Compound & Space group & Theory & Remark & Result \\
\hline
Mg3Nb2O8 & Cmce & r2SCAN & - & formation energy from the elements -2.95 eV/atom \\
CuAl2AsSe2 & I-4m2 & r2SCAN+SOC & The undoped crystal's own electrons and holes change the coefficient by 10 μV/K or more up to 10¹⁸ per cm³ at 900 K, and the second set's often at heavier doping and lower temperature too. Those values hang on the gap, and on giving electrons and holes the same relaxation time. r2SCAN usually makes a gap too narrow. HSE06 gives these bands a gap of 1.77 eV & intrinsic thermopower at 600 K -597 μV K⁻¹; intrinsic thermopower at 900 K -410 μV K⁻¹ \\